Relaxed structures from a DFT study of these cases:
- rutile TiO2 with 2 Zn for Ti and 4 Sb for Ti in 12 formula units; lowest arrangement found, stress-free
- anatase TiO2 with 2 Zn for Ti and 4 Sb for Ti in 12 formula units; lowest arrangement found, stress-free
- α-PbO2-type TiO2 with 2 Zn for Ti and 4 Sb for Ti in 12 formula units; lowest arrangement found, stress-free

They can include metastable forms, forms that only their symmetry keeps from distorting, and reference structures, such as a clean host or a free molecule. Many lattices were held, and may come from another functional. Learned potentials proposed many of the starting structures, and made any amorphous part.

A crystal, started in the rutile structure (Ti3ZnSb2O12), loosely relaxed in PBEsol with the lattice free:
{"group": "Pmm2", "cell": {"a": 6.546, "b": 6.588, "c": 9.143}, "sites": [["O", "2e", 0.2973, 0, 0.5088], ["O", "2e", 0.3007, 0, 0.1559], ["O", "2e", 0.3052, 0, 0.8356], ["O", "2f", 0.1962, 0.5, 0.168], ["O", "2f", 0.1964, 0.5, 0.838], ["O", "2f", 0.204, 0.5, 0.4865], ["O", "2g", 0, 0.1877, 0.6682], ["O", "2g", 0, 0.1938, 0.9976], ["O", "2g", 0, 0.1947, 0.3347], ["O", "2h", 0.5, 0.303, 0.0024], ["O", "2h", 0.5, 0.3091, 0.6666], ["O", "2h", 0.5, 0.3118, 0.3286], ["Sb", "1a", 0, 0, 0.1687], ["Sb", "1b", 0, 0.5, 0.0039], ["Sb", "1c", 0.5, 0, 0.6671], ["Sb", "1d", 0.5, 0.5, 0.8374], ["Ti", "1a", 0, 0, 0.5091], ["Ti", "1a", 0, 0, 0.8156], ["Ti", "1b", 0, 0.5, 0.3503], ["Ti", "1c", 0.5, 0, 0.0104], ["Ti", "1d", 0.5, 0.5, 0.1758], ["Ti", "1d", 0.5, 0.5, 0.4802], ["Zn", "1b", 0, 0.5, 0.6604], ["Zn", "1c", 0.5, 0, 0.3357]]}

A crystal, started in the rutile structure (Ti3ZnSb2O12), loosely relaxed in PBEsol with the lattice free:
{"group": "Pmmn", "origin": 2, "cell": {"a": 6.524, "b": 6.576, "c": 9.177}, "sites": [["O", "4e", 0.25, 0.5522, 0.3335], ["O", "4e", 0.25, 0.5563, 0.6642], ["O", "4e", 0.25, 0.5625, 0.0014], ["O", "4f", 0.0442, 0.25, 0.1778], ["O", "4f", 0.0466, 0.25, 0.8251], ["O", "4f", 0.0577, 0.25, 0.4979], ["Sb", "2a", 0.25, 0.25, 0.6684], ["Sb", "2b", 0.25, 0.75, 0.4962], ["Ti", "2a", 0.25, 0.25, 0.3107], ["Ti", "2b", 0.25, 0.75, 0.1576], ["Ti", "2b", 0.25, 0.75, 0.8515], ["Zn", "2a", 0.25, 0.25, 0.9999]]}

A crystal, started in the rutile structure (Ti3ZnSb2O12), loosely relaxed in PBEsol with the lattice free:
{"group": "Pmm2", "cell": {"a": 6.568, "b": 9.087, "c": 6.595}, "sites": [["O", "1a", 0, 0, 0.192], ["O", "1a", 0, 0, 0.808], ["O", "1c", 0.5, 0, 0.3077], ["O", "1c", 0.5, 0, 0.6957], ["O", "2f", 0.1862, 0.5, 0.4972], ["O", "2f", 0.3073, 0.5, 0.0018], ["O", "2g", 0, 0.3344, 0.1964], ["O", "2g", 0, 0.339, 0.8071], ["O", "2h", 0.5, 0.3286, 0.3026], ["O", "2h", 0.5, 0.33, 0.6988], ["O", "4i", 0.1923, 0.1653, 0.5029], ["O", "4i", 0.2933, 0.1724, 0.0005], ["Sb", "2h", 0.5, 0.1672, 0.5018], ["Sb", "2h", 0.5, 0.3257, 0.0006], ["Ti", "1a", 0, 0, 0.5299], ["Ti", "1b", 0, 0.5, 0.9741], ["Ti", "2g", 0, 0.1664, 0.0187], ["Ti", "2g", 0, 0.3441, 0.4885], ["Zn", "1c", 0.5, 0, 0.0018], ["Zn", "1d", 0.5, 0.5, 0.4994]]}

A crystal, started in the rutile structure (Ti3ZnSb2O12), loosely relaxed in PBEsol with the lattice free:
{"group": "Pm", "cell": {"a": 6.578, "b": 6.565, "c": 9.096, "beta": 90.05}, "sites": [["O", "1a", 0.2983, 0, 0.8375], ["O", "1a", 0.2993, 0, 0.4979], ["O", "1a", 0.301, 0, 0.1637], ["O", "1a", 0.6889, 0, 0.1614], ["O", "1a", 0.6901, 0, 0.498], ["O", "1a", 0.6926, 0, 0.8371], ["O", "1b", 0.1885, 0.5, 0.4995], ["O", "1b", 0.1911, 0.5, 0.1691], ["O", "1b", 0.1983, 0.5, 0.8252], ["O", "1b", 0.7913, 0.5, 0.825], ["O", "1b", 0.7982, 0.5, 0.1685], ["O", "1b", 0.8009, 0.5, 0.4997], ["O", "2c", 0.4937, 0.3045, 0.9978], ["O", "2c", 0.4945, 0.2979, 0.6748], ["O", "2c", 0.496, 0.2927, 0.3238], ["O", "2c", 0.9943, 0.1912, 0.3337], ["O", "2c", 0.995, 0.1855, 0.9994], ["O", "2c", 0.9952, 0.1898, 0.6642], ["Sb", "1a", 0.4951, 0, 0.668], ["Sb", "1b", 0.4946, 0.5, 0.1667], ["Sb", "1b", 0.9944, 0.5, 0.3317], ["Sb", "1b", 0.9949, 0.5, 0.6695], ["Ti", "1a", 0.0031, 0, 0.4981], ["Ti", "1a", 0.4849, 0, 0.0077], ["Ti", "1a", 0.5076, 0, 0.3267], ["Ti", "1a", 0.9887, 0, 0.8411], ["Ti", "1a", 0.995, 0, 0.1525], ["Ti", "1b", 0.4949, 0.5, 0.8214], ["Zn", "1b", 0.4947, 0.5, 0.4974], ["Zn", "1b", 0.995, 0.5, 0.9943]]}

A crystal, started in the rutile structure (Ti3ZnSb2O12), loosely relaxed in PBEsol with the lattice free:
{"group": "Pmm2", "cell": {"a": 6.555, "b": 6.574, "c": 9.116}, "sites": [["O", "2e", 0.3086, 0, 0.8303], ["O", "2e", 0.3101, 0, 0.5026], ["O", "2e", 0.3142, 0, 0.1661], ["O", "2f", 0.1912, 0.5, 0.1674], ["O", "2f", 0.2074, 0.5, 0.8392], ["O", "2f", 0.2094, 0.5, 0.489], ["O", "2g", 0, 0.1943, 0.6655], ["O", "2g", 0, 0.1968, 0.996], ["O", "2g", 0, 0.2035, 0.3412], ["O", "2h", 0.5, 0.3019, 0.3312], ["O", "2h", 0.5, 0.302, 0.0001], ["O", "2h", 0.5, 0.3073, 0.6661], ["Sb", "1a", 0, 0, 0.496], ["Sb", "1a", 0, 0, 0.8331], ["Sb", "1b", 0, 0.5, 0.9951], ["Sb", "1d", 0.5, 0.5, 0.1659], ["Ti", "1b", 0, 0.5, 0.3554], ["Ti", "1c", 0.5, 0, 0.0108], ["Ti", "1c", 0.5, 0, 0.3214], ["Ti", "1c", 0.5, 0, 0.665], ["Ti", "1d", 0.5, 0.5, 0.5071], ["Ti", "1d", 0.5, 0.5, 0.8244], ["Zn", "1a", 0, 0, 0.1716], ["Zn", "1b", 0, 0.5, 0.6645]]}

A crystal, started in the rutile structure (Ti3ZnSb2O12), relaxed in PBEsol with the lattice free:
{"group": "Pmmn", "origin": 2, "cell": {"a": 6.551, "b": 6.589, "c": 9.136}, "sites": [["O", "4e", 0.25, 0.5527, 0.9966], ["O", "4e", 0.25, 0.5587, 0.3334], ["O", "4e", 0.25, 0.5624, 0.6717], ["O", "4f", 0.047, 0.25, 0.4906], ["O", "4f", 0.0506, 0.25, 0.8435], ["O", "4f", 0.0556, 0.25, 0.1634], ["Sb", "2a", 0.25, 0.25, 0.3324], ["Sb", "2b", 0.25, 0.75, 0.1623], ["Ti", "2a", 0.25, 0.25, 0.9889], ["Ti", "2b", 0.25, 0.75, 0.5192], ["Ti", "2b", 0.25, 0.75, 0.8249], ["Zn", "2a", 0.25, 0.25, 0.6636]]}

A crystal, started in the rutile structure (Ti3ZnSb2O12), relaxed in r2SCAN+rVV10 with the lattice free:
{"group": "Pmmn", "origin": 2, "cell": {"a": 6.53, "b": 6.565, "c": 9.136}, "sites": [["O", "4e", 0.25, 0.5527, 0.9976], ["O", "4e", 0.25, 0.5578, 0.3322], ["O", "4e", 0.25, 0.5619, 0.6714], ["O", "4f", 0.0474, 0.25, 0.4898], ["O", "4f", 0.0497, 0.25, 0.8432], ["O", "4f", 0.0557, 0.25, 0.1642], ["Sb", "2a", 0.25, 0.25, 0.3323], ["Sb", "2b", 0.25, 0.75, 0.1625], ["Ti", "2a", 0.25, 0.25, 0.9889], ["Ti", "2b", 0.25, 0.75, 0.5184], ["Ti", "2b", 0.25, 0.75, 0.8248], ["Zn", "2a", 0.25, 0.25, 0.6637]]}

A crystal, started in the rutile structure (Ti3ZnSb2O12), relaxed in LDA with the lattice free:
{"group": "Pmmn", "origin": 2, "cell": {"a": 6.495, "b": 6.524, "c": 9.064}, "sites": [["O", "4e", 0.25, 0.5523, 0.9965], ["O", "4e", 0.25, 0.5585, 0.3338], ["O", "4e", 0.25, 0.5612, 0.6715], ["O", "4f", 0.0468, 0.25, 0.4916], ["O", "4f", 0.0505, 0.25, 0.8428], ["O", "4f", 0.0554, 0.25, 0.1634], ["Sb", "2a", 0.25, 0.25, 0.333], ["Sb", "2b", 0.25, 0.75, 0.1624], ["Ti", "2a", 0.25, 0.25, 0.989], ["Ti", "2b", 0.25, 0.75, 0.5184], ["Ti", "2b", 0.25, 0.75, 0.8247], ["Zn", "2a", 0.25, 0.25, 0.6642]]}

A crystal, started in the rutile structure (Ti3ZnSb2O12), relaxed in PBEsol with the lattice free:
{"group": "Cmmm", "cell": {"a": 6.56, "b": 6.567, "c": 9.117}, "sites": [["O", "4g", 0.1954, 0, 0], ["O", "4j", 0, 0.3139, 0.5], ["O", "8n", 0, 0.3062, 0.1602], ["O", "8o", 0.2052, 0, 0.3262], ["Sb", "4k", 0, 0, 0.1723], ["Ti", "2b", 0, 0.5, 0], ["Ti", "4l", 0, 0.5, 0.345], ["Zn", "2d", 0, 0, 0.5]]}

A crystal, started in the rutile structure (Ti3ZnSb2O12), relaxed in r2SCAN+rVV10 with the lattice free:
{"group": "Cmmm", "cell": {"a": 6.537, "b": 6.542, "c": 9.126}, "sites": [["O", "4g", 0.1947, 0, 0], ["O", "4j", 0, 0.3132, 0.5], ["O", "8n", 0, 0.305, 0.16], ["O", "8o", 0.205, 0, 0.3248], ["Sb", "4k", 0, 0, 0.1719], ["Ti", "2b", 0, 0.5, 0], ["Ti", "4l", 0, 0.5, 0.3448], ["Zn", "2d", 0, 0, 0.5]]}

A crystal, started in the rutile structure (Ti3ZnSb2O12), relaxed in LDA with the lattice free:
{"group": "Cmmm", "cell": {"a": 6.504, "b": 6.506, "c": 9.047}, "sites": [["O", "4g", 0.1956, 0, 0], ["O", "4j", 0, 0.3126, 0.5], ["O", "8n", 0, 0.3062, 0.1605], ["O", "8o", 0.2053, 0, 0.3268], ["Sb", "4k", 0, 0, 0.1726], ["Ti", "2b", 0, 0.5, 0], ["Ti", "4l", 0, 0.5, 0.3451], ["Zn", "2d", 0, 0, 0.5]]}

A crystal, started in the columbite structure (24 O, 4 Sb, 6 Ti and 2 Zn atoms), loosely relaxed in PBEsol with the lattice free:
36
Lattice="4.6139 0.023 -5.0172 4.6105 5.623 -0.0289 4.5596 -5.6068 4.9927" pbc="T T T"
Ti 4.595 1.047 -3.769
Sb 6.939 3.661 -3.824
O 5.68 -0.652 -2.919
O 5.878 2.184 -2.908
O 7.985 -2.004 -2.182
O 3.604 0.596 -2.199
O 8.145 0.755 -2.102
O 7.986 3.439 -2.118
Sb 4.589 -0.842 -1.255
Zn 11.499 1.777 -1.335
Ti 9.199 -0.909 -1.234
Ti 6.908 1.85 -1.172
O 5.87 3.436 -0.465
O 5.795 -2.152 -0.437
O 10.37 -2.117 -0.436
O 10.147 0.595 -0.394
O 5.646 0.674 -0.393
O 0.985 0.575 -0.299
O 8.084 -0.63 0.346
O 12.694 -0.602 0.347
O 7.954 -3.414 0.439
O 3.515 -0.655 0.401
O 3.4 2.15 0.441
O 7.931 2.186 0.353
Ti 9.217 1.013 1.143
Sb 6.858 -1.901 1.236
Ti 2.338 -1.85 1.337
Ti 4.617 1.036 1.37
O 5.775 -3.409 1.998
O 10.311 -0.612 2.035
O 5.84 2.193 1.967
O 5.634 -0.597 2.107
O 8.229 0.594 2.773
O 7.968 -2.17 2.872
Zn 6.833 -3.844 3.722
Sb 9.201 -0.875 3.702

A crystal, started in the columbite structure (24 O, 4 Sb, 6 Ti and 2 Zn atoms), loosely relaxed in PBEsol with the lattice free:
36
Lattice="4.6203 -0.0152 -5.016 4.5813 5.5967 -0.0191 4.5886 -5.6199 4.9698" pbc="T T T"
Ti 4.598 1.046 -3.777
Ti 6.911 3.715 -3.842
O 5.7 -0.649 -2.935
O 5.866 2.14 -2.9
O 3.616 0.566 -2.206
O 8.016 -2.114 -2.133
O 8.136 0.655 -2.148
O 7.93 3.395 -2.11
Ti 6.917 1.778 -1.366
Sb 4.583 -0.895 -1.285
Zn 11.513 1.705 -1.298
Ti 9.261 -0.995 -1.236
O 5.786 -2.172 -0.428
O 10.407 -2.143 -0.387
O 10.138 0.556 -0.409
O 5.623 0.651 -0.419
O 5.822 3.409 -0.44
O 1 0.6 -0.305
O 8.103 -0.668 0.34
O 12.707 -0.701 0.343
O 7.905 2.142 0.33
O 7.971 -3.437 0.434
O 3.501 -0.614 0.387
O 3.369 2.165 0.517
Ti 9.226 0.937 1.142
Sb 6.868 -1.92 1.235
Sb 2.313 -1.956 1.271
Ti 4.548 1.029 1.272
O 5.804 -3.455 1.988
O 10.296 -0.708 2.029
O 5.797 2.161 2.023
O 5.641 -0.639 2.111
O 8.195 0.566 2.759
O 7.98 -2.211 2.878
Zn 6.901 -3.835 3.74
Sb 9.188 -0.871 3.685

A crystal, started in the columbite structure (24 O, 4 Sb, 6 Ti and 2 Zn atoms), loosely relaxed in PBEsol with the lattice free:
36
Lattice="4.5774 0.0212 -4.9686 4.6258 5.629 0.0211 4.6028 -5.5911 5.0156" pbc="T T T"
Sb 4.573 0.908 -3.716
Ti 6.951 3.871 -3.689
O 5.658 -0.575 -2.903
O 5.802 2.212 -2.85
O 7.938 -2.094 -2.055
O 3.493 0.642 -2.057
O 7.9 3.418 -2.137
O 8.166 0.663 -2.023
Ti 9.179 -0.943 -1.333
Zn 4.577 -0.994 -1.159
Ti 11.443 1.925 -1.22
Sb 6.915 1.951 -1.187
O 1.09 0.674 -0.4
O 10.268 0.696 -0.378
O 5.929 -2.201 -0.322
O 10.432 -2.074 -0.327
O 5.702 0.697 -0.296
O 5.966 3.448 -0.276
O 7.95 -3.412 0.427
O 8.156 -0.6 0.407
O 3.388 2.195 0.427
O 12.735 -0.571 0.528
O 8.043 2.239 0.458
O 3.542 -0.573 0.557
Ti 6.901 -1.813 1.186
Ti 2.341 -1.699 1.269
Sb 9.212 0.89 1.309
Ti 4.666 1.006 1.252
O 5.793 -3.397 2.117
O 5.654 -0.639 2.123
O 10.293 -0.589 2.084
O 5.839 2.139 2.164
O 7.882 -2.178 2.839
O 8.109 0.75 2.924
Sb 6.909 -3.619 3.785
Zn 9.214 -1.018 3.78

A crystal, started in the columbite structure (24 O, 4 Sb, 6 Ti and 2 Zn atoms), loosely relaxed in PBEsol with the lattice free:
36
Lattice="4.619 -0.0041 -5.0118 4.5972 5.6096 -0.0156 4.5758 -5.6058 4.9672" pbc="T T T"
Ti 4.696 0.983 -3.714
Ti 6.94 3.822 -3.687
O 5.885 2.171 -2.958
O 5.576 -0.556 -2.878
O 7.946 3.468 -2.155
O 8.003 -2.184 -2.083
O 3.543 0.651 -2.137
O 8.109 0.669 -2.117
Ti 4.636 -0.971 -1.341
Ti 9.209 -1.041 -1.299
Ti 6.914 1.873 -1.251
Sb 11.504 1.958 -1.287
O 5.813 -2.163 -0.499
O 5.832 3.427 -0.549
O 10.472 -2.183 -0.427
O 1.06 0.623 -0.383
O 10.307 0.612 -0.44
O 5.695 0.684 -0.44
O 3.605 -0.566 0.277
O 8.229 -0.616 0.278
O 7.974 2.15 0.302
O 7.998 -3.541 0.362
O 12.738 -0.709 0.36
O 3.372 2.198 0.424
Zn 6.914 -1.795 1.218
Zn 2.283 -1.745 1.184
Sb 4.598 0.848 1.237
Sb 9.161 0.882 1.192
O 5.774 -3.447 2.081
O 10.217 -0.644 2.078
O 5.799 2.183 2.06
O 5.594 -0.602 2.166
O 7.963 -2.186 2.943
O 8.079 0.606 2.854
Sb 6.886 -3.713 3.708
Ti 9.169 -1.043 3.814

A crystal, started in the columbite structure (24 O, 4 Sb, 6 Ti and 2 Zn atoms), loosely relaxed in PBEsol with the lattice free:
36
Lattice="4.6322 -0.0073 -5.0251 4.5992 5.5978 -0.0223 4.5773 -5.5996 4.9661" pbc="T T T"
Ti 6.94 3.77 -3.697
Ti 4.65 0.99 -3.634
O 5.891 2.174 -2.95
O 5.57 -0.551 -2.872
O 7.969 3.44 -2.172
O 8.02 -2.194 -2.077
O 3.532 0.642 -2.119
O 8.108 0.666 -2.133
Ti 4.644 -1.004 -1.326
Ti 9.182 -0.992 -1.252
Sb 11.536 1.919 -1.31
Ti 6.898 1.871 -1.235
O 5.831 -2.185 -0.51
O 10.305 0.624 -0.453
O 5.845 3.386 -0.497
O 10.486 -2.188 -0.446
O 1.076 0.599 -0.361
O 5.702 0.652 -0.436
O 8.029 -3.565 0.347
O 3.612 -0.597 0.277
O 8.268 -0.595 0.301
O 7.998 2.106 0.283
O 12.747 -0.7 0.351
O 3.357 2.175 0.394
Ti 9.173 0.973 1.055
Zn 2.28 -1.731 1.227
Zn 6.878 -1.74 1.177
Sb 4.595 0.829 1.239
O 10.253 -0.688 2.038
O 5.774 -3.536 2.057
O 5.821 2.158 2.053
O 5.58 -0.611 2.17
O 7.971 -2.216 2.844
O 8.122 0.582 2.815
Sb 6.854 -3.685 3.673
Sb 9.183 -0.926 3.714

A crystal, started in the columbite structure (24 O, 4 Sb, 6 Ti and 2 Zn atoms), relaxed in PBEsol with the lattice free:
36
Lattice="4.6234 0.0011 -5.0138 4.5976 5.6006 -0.0251 4.5768 -5.6059 4.9719" pbc="T T T"
Sb 6.943 3.636 -3.784
Ti 4.559 0.986 -3.695
O 5.677 -0.634 -2.887
O 5.877 2.163 -2.87
O 3.648 0.57 -2.158
O 8.03 -2.068 -2.14
O 8.167 0.687 -2.148
O 7.969 3.443 -2.087
Ti 4.582 -0.933 -1.278
Ti 6.916 1.705 -1.268
Zn 11.535 1.782 -1.31
Ti 9.25 -0.935 -1.247
O 5.842 3.427 -0.458
O 5.807 -2.058 -0.437
O 10.404 -2.128 -0.427
O 10.164 0.603 -0.417
O 5.647 0.671 -0.41
O 0.994 0.579 -0.288
O 8.117 -0.618 0.329
O 12.7 -0.623 0.347
O 7.927 2.186 0.323
O 7.994 -3.42 0.448
O 3.542 -0.613 0.368
O 3.398 2.152 0.46
Ti 9.243 0.993 1.127
Sb 6.89 -1.902 1.21
Ti 4.628 0.964 1.245
Sb 2.305 -1.877 1.265
O 5.801 -3.409 1.982
O 10.323 -0.617 2.026
O 5.826 2.172 1.982
O 5.663 -0.604 2.099
O 8.222 0.604 2.746
O 7.992 -2.164 2.868
Zn 6.872 -3.872 3.708
Sb 9.193 -0.838 3.685

A crystal, started in the columbite structure (24 O, 4 Sb, 6 Ti and 2 Zn atoms), loosely relaxed in r2SCAN+rVV10 with the lattice free:
36
Lattice="4.6108 0.0015 -5.0053 4.5871 5.59 -0.0236 4.5668 -5.5943 4.9661" pbc="T T T"
Sb 6.924 3.632 -3.779
Ti 4.547 0.986 -3.694
O 5.672 -0.637 -2.887
O 5.863 2.165 -2.873
O 3.635 0.568 -2.157
O 8.008 -2.069 -2.141
O 8.144 0.683 -2.14
O 7.95 3.438 -2.092
Ti 4.574 -0.932 -1.276
Ti 6.9 1.712 -1.266
Zn 11.502 1.779 -1.303
Ti 9.226 -0.938 -1.241
O 5.826 3.432 -0.452
O 5.794 -2.057 -0.427
O 10.381 -2.128 -0.417
O 10.143 0.597 -0.408
O 5.636 0.671 -0.411
O 0.989 0.574 -0.294
O 8.091 -0.623 0.336
O 12.666 -0.631 0.343
O 7.909 2.188 0.33
O 3.526 -0.615 0.37
O 7.974 -3.405 0.452
O 3.392 2.156 0.462
Ti 9.223 0.993 1.134
Sb 6.874 -1.9 1.213
Ti 4.616 0.968 1.245
Sb 2.301 -1.877 1.262
O 5.789 -3.396 1.981
O 10.301 -0.626 2.033
O 5.809 2.177 1.978
O 5.658 -0.606 2.095
O 8.205 0.601 2.752
O 7.975 -2.147 2.863
Zn 6.858 -3.863 3.708
Sb 9.17 -0.836 3.683

A crystal, started in the columbite structure (24 O, 4 Sb, 6 Ti and 2 Zn atoms), loosely relaxed in LDA with the lattice free:
36
Lattice="4.5828 0.0009 -4.9734 4.558 5.5465 -0.0239 4.538 -5.5513 4.933" pbc="T T T"
Sb 6.882 3.602 -3.755
Ti 4.521 0.975 -3.663
O 5.625 -0.622 -2.863
O 5.823 2.144 -2.844
O 7.959 -2.052 -2.116
O 3.603 0.565 -2.137
O 8.098 0.673 -2.131
O 7.897 3.405 -2.066
Ti 4.54 -0.92 -1.265
Ti 6.857 1.691 -1.255
Zn 11.435 1.769 -1.299
Ti 9.173 -0.921 -1.24
O 5.793 3.39 -0.454
O 10.317 -2.111 -0.427
O 5.758 -2.043 -0.437
O 10.088 0.599 -0.416
O 5.596 0.659 -0.406
O 0.994 0.575 -0.285
O 8.049 -0.606 0.327
O 12.595 -0.614 0.349
O 7.861 2.167 0.322
O 7.926 -3.387 0.437
O 3.511 -0.606 0.37
O 3.369 2.131 0.451
Ti 9.163 0.981 1.119
Sb 6.833 -1.885 1.199
Ti 4.587 0.95 1.235
Sb 2.283 -1.86 1.259
O 5.753 -3.377 1.972
O 10.23 -0.609 2.008
O 5.776 2.151 1.973
O 5.615 -0.597 2.079
O 8.144 0.601 2.728
O 7.923 -2.147 2.847
Zn 6.811 -3.828 3.68
Sb 9.114 -0.829 3.657
